## MgZnO2 (P3m1), (11-20) surface, 4.9 Å film
HSE results
VBM depth below vacuum: 6.8 eV

## HfO2 (P42/nmc), (100) surface, 3.6 Å film
HSE06@PBE results
VBM depth below vacuum: 7.3 eV

## PbSb2Te4 (R-3m), sheet, 1 layer
DFT-LDA results
VBM depth below vacuum: 5.3 eV

## BN, 2D sheet
r²SCAN results
VBM depth below vacuum: 6.0 eV

## nantokite (CuCl), (1 1 0)-oriented surface, 5.8 Å film
GGA-PBE results
remark: doubtful: the cells may differ in a second way, such as a distortion that only some of them made, so their differences needn't come from the stated change
VBM depth below vacuum: 5.4 eV

## AuAlSe2 (Pmn21), 2D sheet, 2 layers
PBE+D3 results
VBM depth below vacuum: 4.8 eV

## ordered Mg0.2Hg0.8S (I-4m2), (1 0 0)-oriented surface, 8.3 Å film
PBE+D3 results
VBM depth below vacuum: 5.5 eV

## Rb3Bi, (0001) film, about 12 Å thick, with K for the outermost Rb
HSE03 results
VBM depth below vacuum: 2.6 eV